[optB88-vdW//r²SCAN+rVV10] pristine (100) surface of TiN, inhibitor layer of 1,2,4-triazole (bound by triazole → C2H2N3* + ½ H2), in-plane cell area 1.78 nm² (remark: r2SCAN+rVV10 missed its lab check on layers' densities and losses): saturation coverage (until sites run out or further molecules gain over 1.2 eV less than the first) = 5.6 molecules per nm²